- HgI5La [Pm]: r2SCAN+rVV10 calculated lowest direct bandgap 1.52 eV
- AlO4P [C2221]: r2SCAN+rVV10 calculated lowest direct bandgap 6.32 eV
- B7ClO13Zn3 [R3c]: HSE06 calculated lowest direct bandgap 6.83 eV
- PbS3Zr [Pnma]: PBEsol calculated lowest direct bandgap 0.88 eV, calculated E_g^SOC 0.65 eV
- tetragonal PtS: HSE06 calculated lowest direct bandgap 1.82 eV, density 10.12 g/cm^3, formation energy with respect to competing phases -197 meV/atom [experiment: band gap 0.64 eV (tetragonal, B17, polycrystal, thermal gap, p-type), density 10.04 g/cm³ (cooperite, tetragonal)]
- chalcopyrite CdGeP2 [I-42d]: r²SCAN calculated lowest direct bandgap 1.19 eV [experiment: band gap 1.72 eV (chalcopyrite, 300 K, direct, undoped)]
- rhombohedral AlF6K2Li: r2SCAN+rVV10 calculated lowest direct bandgap 8.66 eV
- Li3NbO4 [Pmn21]: HSE06 calculated lowest direct bandgap 7.09 eV
- ClISi [C2/m]: HSE06 calculated lowest direct bandgap 2.15 eV
- CuF5KLi2 [Amm2]: r²SCAN calculated lowest direct bandgap 0.87 eV
- Na2S [Pnma]: HSE06 calculated lowest direct bandgap 3.23 eV
- K2BeSi4O10 [P21/c]: HSE06 calculated lowest direct bandgap 6.58 eV